DFT results

When hexagonal TlBi$_{2}$ (P6/mmm) is calculated with PW91, the density of electronic states g(E) within roughly 0.2 eV on either side of the Fermi level is 0.508 states/eV per atom, the Drude plasma energy ħω_p averaged over directions is 7.254 eV, the bare in-plane plasma frequency ω$_{p}$,ab is 6.693 eV, the c-axis Drude plasma frequency is 8.262 eV, the direction-averaged ρλ is 10.96 10⁻¹⁶ Ω m² and the ρ$_{0λ}$ within the basal plane is 12.77 10⁻¹⁶ Ω m².
When orthorhombic GeZrO$_{3}$ (Pnma) is calculated with PBEsol, the average electron effective mass is 1.30 mₑ.
When monoclinic In$_{3}$Ag$_{5}$O$_{4}$ (Pm) is calculated with PBE, the density of electronic states g(E) within roughly 0.4 eV on either side of the Fermi level is 0.164 states/eV per atom.
When Cr4MoCAs4 (P3m1) is calculated with PET-OMat-S (machine-learned potential), the formation energy per atom is 0.01 eV/atom.